Calculated properties

r2SCAN+D3(BJ) run on hexagonal NbMo2Se4Te2 [#187], +1.6% strain along the [11-20] axis, no transverse cell relaxation finished: net spin moment = 0.09 μ_B/atom
revPBE0 run on cubic C4H12Br4FeAs [#216], +1.5% shear, axes [001] and [110] finished: net spin moment = 0.23 μ_B/atom
OFR2 run on Co2In [P63/mmc] finished: net spin moment = 0.87 μ_B/atom
HISS run on Fe3As2O8 [P-1], -2% biaxial strain in the (001) plane finished: net spin moment = 0.92 μ_B/atom
HSE06 run on rhombohedral TbTlS2 (terbium thallium sulfide) [#166] finished: net spin moment = 1.50 μ_B/atom
r2SCAN run on Bi2RuFeO6 [P4/mmm], at 10 GPa finished: net spin moment = 0.62 μ_B/atom
PBEsol run on MnNiGe [P63/mmc], spins up-up-down-down finished: net spin moment = 0.00 μ_B/atom
PBEsol run on monoclinic intermetallic Au7Ni2In2 [#12], lattice fixed to that of Au7Ag2In2 finished: net spin moment = 0.07 μ_B/atom
r2SCAN run on Y2CoNi4Si3 [P-4m2], +2% uniaxial strain along [100] finished: net spin moment = 0.24 μ_B/atom
PBEsol run on monoclinic intermetallic Fe3CoPd4 [#12] finished: net spin moment = 1.50 μ_B/atom
LDA run on monoclinic RhSeSO8 [#8], P = 8 GPa finished: net spin moment = 0.08 μ_B/atom
HSEsol run on monoclinic AlVNb2O8 (aluminum vanadium niobium oxide) [#8], FM ordering finished: net spin moment = 0.17 μ_B/atom
HISS run on TmCuGe [P63mc] finished: net spin moment = 0.67 μ_B/atom
rVV10 run on monoclinic C16H28CuN2O2 [#15] finished: net spin moment = 0.02 μ_B/atom
PBEsol run on tetragonal intermetallic Fe3Mn2 [#139] finished: net spin moment = 1.62 μ_B/atom
HSE06 run on orthorhombic Cu2FeGeSe4 [#31] (remark: not the ground state) finished: net spin moment = 0.50 μ_B/atom
BEEF-vdW run on RuNiCo4 [C2/m] finished: net spin moment = 1.36 μ_B/atom
PBEsol run on rhombohedral copper germanate [#161] finished: net spin moment = 0.20 μ_B/atom
PBEsol run on Ti3Cu4 [I4/mmm], +1.5% uniaxial strain along [110] finished: net spin moment = 0.04 μ_B/atom
r2SCAN run on hexagonal intermetallic NbCo2 [#194], -3% (10-10) biaxial strain finished: net spin moment = 1.19 μ_B/atom
r2SCAN run on orthorhombic Hf2TiCrN4 (hafnium titanium chromium nitride) [#25], -0.8% (100) biaxial strain finished: net spin moment = 0.29 μ_B/atom
PBEsol run on tetragonal NpSbSe [#129] finished: net spin moment = 1.27 μ_B/atom
r2SCAN run on Ir2Co4PtGeSi4 [I4mm] finished: net spin moment = 0.27 μ_B/atom
HSE06 run on tetragonal intermetallic MnRh5Ag2 [#139], lattice fixed to that of MnRh5Cu2 finished: net spin moment = 0.45 μ_B/atom